Simulation summary

| Compound | Symmetry | Functional | Result |
|---|---|---|---|
| NbVSi4 | P6_422 | r²SCAN | atomic volume 13.6 Å^3/atom |
| MoO3 | Pm | G₀W₀@r2SCAN, before the exciton | theoretical QP gap Eg (G₀W₀, no e–h interaction) 1.70 eV |
| K2InAlTe4 | I-4 | r²SCAN | atomic volume 38.5 Å^3/atom |
| LiMnFeO3 | C222_1 | r2SCAN+U | formation energy from the elements -1.94 eV per atom |
| YWO3N | Cc | r2SCAN+rVV10 | theoretical Eg^dir 3.03 eV |
| CsAuS3 | C2/c | r2SCAN+rVV10 | atomic volume 29.1 Å^3/atom |
| MnSeO3 | Pnma | r2SCAN+U+rVV10 | net magnetization 0.00 μ_B/atom |
| TlLuF6 | P-6 | r²SCAN | atomic volume 12.8 Å^3/atom |
| Li2MgNi3O6 | C2/m | r²SCAN | theoretical Eg^dir 0.84 eV |
| Ta3B8 | P6/mmm | PBE | atomic volume 9.7 Å^3/atom |
| RbCuHf2Te5 | P2_1/m | r²SCAN | atomic volume 33.6 Å^3/atom |
| Mg2FeGa3S8 | Imm2 | r²SCAN | atomic volume 19.0 Å^3/atom |